r²SCAN ΔSCF on HSE06 geometries run on SiO2 on 4H-SiC(11-20), Si atom (bonded to 2 O at 1.76 to 1.79 Å, 1 C at 1.81 Å and 1 Si at 2.31 Å; 2.6 Å from the defect's centre; 0.8 Å into the amorphous SiO2 from the interface) at Si on C's site (charge +2; 0.3 Å into the 4H-SiC from the interface) in a stack (remark: atoms' shifts narrowly missed their lab check; one small model of the interface; includes a wider rearrangement of the stack; atoms move off their sites; the frozen core made Si's shifts 12% too large in test molecules; not converged with the cell's size) finished: Si 2p chemical shift relative to the same atom in the absence of the defect = 1.58 eV
HSE06 ΔSCF run on SiO2 on Si(001) with 1.5% biaxial tension, Si atom (bonded to 2 O at 1.68 to 1.86 Å and 2 Si at 2.38 Å; 4.7 Å from the defect's centre; 2.2 Å into the Si from the interface) at a Si vacancy (charge +2; 2.1 Å into the Si from the interface) in a stack (remark: atoms' shifts narrowly missed their lab check; one small model of the interface; atoms move off their sites; the frozen core made Si's shifts 12% too large in test molecules) finished: Si 2p XPS chemical shift from the mean binding energy inside the defect-free silicon = 2.91 eV
HSE06 ΔSCF run on amorphous InGaZnO4 with an amorphous SiO2 overlayer, Si atom (bonded to 4 O at 1.59 to 1.65 Å; 2.5 Å from the defect's centre; 2.6 Å into the amorphous SiO2 from the interface) at interstitial O (charge 0; 1.6 Å into the amorphous SiO2 from the interface) in a stack (remark: atoms' shifts narrowly missed their lab check; one small model of the interface; the frozen core made Si's shifts 12% too large in test molecules) finished: ΔBE(Si 2p) vs. the interior mean of defect-free amorphous SiO2 = 0.17 eV
HSE06 ΔSCF run on HfO2/SiO2 on Si(001), Si atom (bonded to 1 H at 1.50 Å, 2 O at 1.63 to 1.65 Å and 1 Si at 2.41 Å; bonded to the added H; 0.4 Å into the amorphous SiO2 from the Si/SiO2 interface at the channel's upper face) at interstitial H (charge -1; 1.4 Å into the amorphous SiO2 from the Si/SiO2 interface at the channel's upper face) in a stack (remark: atoms' shifts narrowly missed their lab check; one small model of the interface; the frozen core made Si's shifts 12% too large in test molecules; includes this model's interface dipole) finished: Si 2p XPS chemical shift from the mean binding energy inside the defect-free silicon = 1.67 eV
r²SCAN ΔSCF on HSE06 geometries run on SiO2/Si0.75Ge0.25(110) strained to Si, Si atom (bonded to 3 Si at 2.35 to 2.37 Å; 0.0 Å from the defect's centre; 0.6 Å into the Si0.75Ge0.25 from the interface) at a Si dangling bond (backed by three Si, a centre of the Pb family) (charge -1; 0.6 Å into the Si0.75Ge0.25 from the interface) in a stack (remark: atoms' shifts narrowly missed their lab check; one small model of the interface; the frozen core made Si's shifts 12% too large in test molecules) finished: Si 2p chemical shift relative to the same atom in the absence of the defect = -1.52 eV